## zinc-blende SZn, point defect H_i, lowest-energy configuration for each charge state
r2SCAN results
remark: not checked against measurements
lowest eigenvalue of the elastic dipole tensor in charge state -1, with the Fermi level at the VBM (positive for lattice expansion): 0.2 eV
elastic dipole tensor, middle principal component, q = -1, EF at VBM, positive if the defect expands the lattice: 1.9 eV
elastic dipole tensor, max. principal value (q = -1, EF at VBM, > 0 for expansion): 3.0 eV

## amorphous In-Zn oxide (In:Zn = 2:1), O atom (bonded to 1 In and 3 Zn at 1.94 to 2.25 Å), defect-free, quenched sample 2
r²SCAN with semicore states results
remark: such values missed their lab check; a learned potential made the glass
¹⁷O quadrupole coupling C_Q (eQV_zz/h): 1.89 MHz

## non-crystalline InGaZnO4 formed by cooling at 3 kelvin per picosecond, Zn atom (bonded to 4 O at 1.92 to 2.06 Å), pristine structure from quench run 2
r2SCAN results
remark: such values missed their lab check; a learned potential made the glass
⁶⁷Zn quadrupole coupling C_Q (eQV_zz/h): -20.0 MHz
EFG asymmetry parameter η: 0.73

## gas-phase dissociative ionization e⁻ + SnMeCl2 → SnCl2⁺ + CH3 + 2 e⁻
r²SCAN-D4//ωB97X-D3(BJ) results
remark: not checked against measurements
minimum energy thermochemically required for the reaction at 0 K: 10.73 eV

## gas-phase dissociative ionization e⁻ + SeH(OMe) → Se(OMe) + H⁺ + 2 e⁻
CCSD(T)//ωB97X-D3(BJ) results
remark: not checked against measurements
minimum energy thermochemically required for the reaction at 0 K: 16.57 eV

## reaction Ru(cymene)(tmm)* + O* → Ru(tmm)* + cyclo[C(CH(CH3)2)CH(O)CHC(CH3)CHCH]* on Ru(0001), cymene: p-cymene, tmm: trimethylenemethane
harmonic transition-state theory on RPBE//rev-vdW-DF2 results
remark: the path may rise further; only an estimate, as no saddle converged
log10 of the forward rate constant in site⁻¹ s⁻¹ at 200 °C and unit coverages: -4.4
log10 of the forward rate constant in site⁻¹ s⁻¹ at 300 °C and unit coverages: -1.1
log10 of the forward rate constant in site⁻¹ s⁻¹ at 400 °C and unit coverages: 1.1
log10 of the reverse rate constant in s⁻¹ at 300 °C, per site at unit coverages: -6.7

## gaseous MoCl3Br2, name: dibromotrichloromolybdenum
ωB97M-V//ωB97X-D3(BJ) results
remark: not checked against measurements
vertical electron affinity (VEA): 3.90 eV
adiabatic electron affinity: 4.46 eV
E(neutral) − E(anion) at the anion's equilibrium geometry: 4.58 eV

## calcium- and hafnium-codoped wurtzite Al0.67Sc0.33N, with 2.08% and 2.08% of cation sites occupied, respectively, zero stress, single Al30Sc16HfCaN48 SQS, homogeneous polarization switching via the nonpolar h-BN-like phase
r2SCAN results
remark: not checked against measurements
polarization switching barrier: 85.5 meV per formula unit
energy of the polarization-reversed state with respect to the starting state, for a fixed dopant arrangement: 7.5 meV per formula unit
c-axis spontaneous polarization, half the polarization change on switching: 107.6 μC/cm²

## amorphous AlN, reaction Al-N + HCl → Al-Cl + H-N of one molecule with one Al-N bond, lowest found in a search over such bonds
PBE0-D3(BJ) on r²SCAN+rVV10 geometries results
remark: the same calculation in r2SCAN+rVV10 missed its lab check on reaction energies; a learned potential made the glass; the search is unsure in glasses with a metal; the attacked bond doesn't fully break
ΔE_rxn (vs. free molecule + empty glass, negative = favourable): -1.08 eV

## the gas-phase dissociation BEtCl2 → BEtCl + Cl
ωB97M-V//ωB97X-D3(BJ) results
remark: not checked against measurements
bond dissociation energy at 0 K: 5.31 eV

## polar orthorhombic (Pca21) Hf0.5Zr0.5O2 with Sc on 18.8% of the cation sites and compensating vacancies on 4.69% of the O sites, fully relaxed, one Hf13Zr13Sc6O61 special quasirandom structure (SQS), single-domain, x_1 along the long axis and x_3 along P, with P referenced to fluorite
r²SCAN+rVV10 results
remark: not checked against measurements; the polar phase is strongly distorted; a more distorted form of the stress-free polar phase is lower
elastic stiffness C44: 68 GPa
elastic stiffness C55: 56 GPa
elastic stiffness C66: 82 GPa

## amorphous gallium-zinc oxide (5:1 Ga:Zn), O atom (bonded to 3 Ga; 3.26 Å from the defect) at interstitial H (charge -1; as a hydroxyl; nearest metals Ga at 2.5 Å, Ga at 2.6 Å, Ga at 2.6 Å, Ga at 2.7 Å and Ga at 2.8 Å)
r2SCAN results
remark: such values missed their lab check; a learned potential made the glass; metals trap two of the electrons, and in HSE06 such forms are almost never as stable as charge +1
¹⁷O quadrupole coupling C_Q (eQV_zz/h): 4.52 MHz
EFG asymmetry parameter η: 0.39

## an isolated pair of neutral S and Ar atoms, lowest electronic state found, positive if the Ar end is positive
scalar-relativistic r²SCAN results
electric dipole moment μ(r = 1 Å): 1.91 D
electric dipole moment μ(r = 1.1 Å): 2.14 D
electric dipole moment μ(r = 1.2 Å): 2.38 D
electric dipole moment μ(r = 1.3 Å): 2.62 D
electric dipole moment μ(r = 1.4 Å): 2.84 D
electric dipole moment μ(r = 1.5 Å): 3.01 D

## polar orthorhombic (Pca21) HfO2 with Y on 6.25% of the cation sites, Si on 3.12% of the cation sites and compensating vacancies on 1.56% of the O sites, stress-free, one quasi-random Hf29Y2SiO63 cell, uniform polarization reversal through the tetragonal structure
r²SCAN+rVV10 results
remark: not checked against measurements
polarization switching barrier: 58.2 meV per formula unit
energy of the polarization-reversed state with respect to the starting state, for a fixed dopant arrangement: 39.9 meV per formula unit
c-axis spontaneous polarization, half the polarization change on switching: 45.3 μC/cm²

## cubic Ta (Im-3m), tensile axis ∥ [111], all other σij = 0
PBEsol results
true stress at 1% elongation: 2.07 GPa
true stress at 2.5% elongation: 4.95 GPa
true stress at 5% elongation: 8.99 GPa
true stress at 7.5% elongation: 11.4 GPa
true stress at 8.1% elongation: 11.5 GPa
true stress at 8.8% elongation: 11.6 GPa

## wurtzite Al0.67Sc0.33N with Ti on 6.25% of the cation sites and compensating vacancies on 2.08% of the cation sites, stress-free, one quasi-random Al28Sc16Ti3N48 cell
r²SCAN+rVV10 results
mean qB(Al): 2.50 e
mean qB(Sc): 1.89 e
mean qB(Ti): 2.04 e
mean qB(N): -2.21 e

## loss of one H atom from adsorbed MoO(OH)I2 to the Mo(111) surface, leaving MoO2I2* and H*
harmonic transition-state theory on rev-vdW-DF2 results
remark: this method missed its lab check on barriers; the barrier may be far too high, as the path may not begin at the reactant's lowest pose
log₁₀ of the forward rate constant kf (s⁻¹) at 200 °C: -4.6
log₁₀ of the forward rate constant kf (s⁻¹) at 300 °C: -1.6
log₁₀ of the forward rate constant kf (s⁻¹) at 400 °C: 0.5

## bare Cu(111), reaction [C4H10N]* + HfCp(NMe2)3 → NMe2* + [C4H10N]Hf(C5H5)(NMe2)2 (HfCp(NMe2)3 = (cyclopentadienyl)tris(dimethylamido)hafnium) at a full inhibitor layer of butylamine (bound by BuNH2 → C4H10N* + ½ H2; 6.1 per nm²), less one molecule per cell,, 1.48 nm² cell
r²SCAN+rVV10 results
remark: not checked against measurements
energy of the adsorbed products relative to the separated reactants: -0.20 eV
ΔE, separated reactants → separated products: 0.73 eV

## alpha-Al2O3 (R-3c), point defect Cu_i, charge +2, spin 1/2, about Ci symmetry, nucleus: Al with 6 O at 1.81 to 2.07 Å, 2.83 Å from the atom with the most spin, mean of 2 alike
HSE06 results
²⁷Al CQ: -2.51 MHz
EFG asymmetry parameter η: 0.89
net unpaired spin inside the atomic Voronoi polyhedron: -0.001 electrons
site-projected net spin of p character (PAW sphere): -0.001 electrons

## wurtzite AlN alloyed with La at 16.7% of the cation sites, (0001)-oriented film at 0% biaxial strain, single Al40La8N48 special quasirandom structure
PBEsol results
remark: the same calculation in r2SCAN+rVV10 missed its lab check
squared thickness-mode coupling factor k_t²: 4.7 %

## bare GaP(110) surface, reaction Mg(C5H5)2(g) → MgC5H5* + C5H5* (dissociative adsorption; MgC5H5 goes to the Ga atom and C5H5 to the P atom) at two top atoms that surface each other across a trough (bare Ga and bare P), 1.25 nm² surface cell
ωB97M-V//r²SCAN+rVV10 results
remark: r2SCAN+rVV10 missed its lab check on barriers; the saddle covers only part of the step
transition-state energy relative to the adsorbed state: 1.30 eV
ΔETS with reactants at infinite separation as reference: 0.20 eV
reverse barrier (from the adsorbed state): 0.22 eV
overall barrier height, largest energy difference between any state and a later, higher one: 1.30 eV

## rutile TiO2 with 1 Mg for Ti and 2 Ta for Ti in 8 formula units, lowest arrangement found, stress-free, space group Imm2
r²SCAN+rVV10 results
remark: not checked against measurements
effective CN of Ti atoms: 5.9
maximum atomic displacement of Ti relative to its ideal position: 0.09 Å
average bond length dav of Mg: 2.057 Å
minimum first-shell bond length R_min of Mg: 2.036 Å
effective CN of Mg atoms: 6
maximum atomic displacement of Mg relative to its ideal position: 0.01 Å

## hexagonal SiSn3Zr5 (P63/mcm), r2SCAN-relaxed structure
r²SCAN + Boltzmann transport with a constant relaxation time results
remark: this method missed its lab check on Hall coefficients for a constant mean free path; so anisotropic that a polycrystal's value can lie far from the mean
normal Hall coefficient at 295 K (low field along a, negative for n-type conduction): -2.91 ×10⁻¹⁰ m³/C
weak-field ordinary Hall constant at 295 K for a c-axis field (positive if hole-like): -2.12 ×10⁻¹⁰ m³/C
directional mean of the ordinary Hall coefficient for ωcτ ≪ 1 at 295 K (RH < 0 for electrons): -2.65 ×10⁻¹⁰ m³/C

## Au, point defect Ga_Au
RPBE results
remark: the same calculation in PBEsol missed its lab check
elastic dipole P, with Pij = P δij (positive for expansion of the host): -0.9 eV

## the gas-phase dissociative electron attachment e⁻ + GeMe3(SiH3) → GeMe2(SiH3)⁻ + CH3
CCSD(T)//ωB97X-D3(BJ) results
remark: not checked against measurements
minimum energy thermochemically required for the reaction at 0 K: 1.67 eV

## adsorbed atomic H on Al-terminated RuAl(100) precovered with CH3 at 5.6 × 10¹⁴ cm⁻², surface cell area 1.07 nm²
rev-vdW-DF2 results
total net Bader charge summed over the adsorbate atoms: -0.38 e
change in surface work function after adsorption: -0.04 eV
largest harmonic frequency of the adsorbed species: 1776 1/cm

## gaseous Mn(OH)⁻, anion of: hydroxomanganese
ωB97M-V//ωB97X-D3(BJ) results
lowest-energy spin multiplicity: 6

## monoclinic HfO2, point defect C_O, charge +3, spin 1/2, on the O site with 3 Hf at a mean 2.08 Å, about C1 symmetry, nucleus: O with 4 Hf at 2.12 to 2.28 Å, 2.52 Å from the atom with the most spin
HSE06 results
isotropic ¹⁷O HFCC: -13.1 MHz
b(¹⁷O) in A∥ = a + 2b: -3.37 MHz
electric quadrupole interaction constant eQV_zz/h of O-17: -1.07 MHz
EFG asymmetry parameter η: 0.48
net unpaired spin inside the atomic Voronoi polyhedron: 0.025 electrons
integrated s spin density inside the atomic PAW sphere: 0.002 electrons

## isolated neutral Al–Fe atom pair, energies in the center-of-mass system, classical scattering by the repulsive branch of the lowest state identified
scalar-relativistic ωB97M-V results
remark: not checked against measurements
cross section for momentum transfer at an energy of 100 eV: 2.88 Å²
cross section for momentum transfer at an energy of 300 eV: 1.70 Å²
cross section for momentum transfer at an energy of 1000 eV: 0.799 Å²
cross section for momentum transfer at an energy of 3000 eV: 0.365 Å²

## excess La atom in a SiC:H dielectric with 42% H, charge +3, Fermi level at the gap centre, ⟨lowest-energy site⟩ averaged over the simulation cells
r2SCAN results
remark: not checked against measurements; the glass is a bond-switching model
solution energy relative to bulk La: 3.11 eV
insertion energy relative to an isolated La atom: -0.82 eV

## (001)-oriented polar orthorhombic Hf0.5Zr0.5O2 (space group Pca2_1) between short-circuited (110)-oriented tungsten electrodes, 8 cation planes thick, ordered alloy, bcc W strained to fit the film, abrupt single-domain model, polarization counted from cubic fluorite, at the interface that the polarization points toward
r²SCAN+rVV10 results
remark: not checked against measurements
surface density of contacts between the film's O and the electrode's W: 8.8 per nm²
minimum distance between O in the film and W in the electrode: 2.02 Å
mean interfacial bond length between film O and electrode W: 2.09 Å
surface density of contacts between the film's Zr and the electrode's W: 15.1 per nm²
minimum distance between Zr in the film and W in the electrode: 2.82 Å
mean interfacial bond length between film Zr and electrode W: 3.26 Å

## sinoite (N2OSi2), B_Si–H_i, charge +1, spin 1/2, about C1 symmetry, nucleus: Si with 1 O at 1.61 Å and 3 N at 1.70 to 1.82 Å, 1.82 Å from the atom with the most spin
HSE06 results
remark: the isotropic part lacks core polarization
²⁹Si principal hyperfine coupling constant (smallest in magnitude): 25.3 MHz
middle principal silicon-29 HFC value by magnitude: 25.5 MHz
²⁹Si HF tensor principal value Aii (largest in magnitude): 26.6 MHz